Computed values

tetragonal SrGaAlSe₄ (space group P4/nbm, no. 125), (101) facet, 4.8 Å film; r2SCAN+rVV10; CBM depth below vacuum: 3.0 eV
hexagonal Mg₂FeGa₃ (space group P6₃/mmc, no. 194); DFT (PBEsol); elastic stiffness c13: 51.73 GPa; elastic stiffness c33: 184.9 GPa; elastic stiffness c44: 46.45 GPa; largest atomic spin magnetic moment: 1.008 μB; Poisson's ratio from the Hill-averaged bulk and shear moduli: 0.281; longitudinal wave velocity of the polycrystalline aggregate: 5.134 km s⁻¹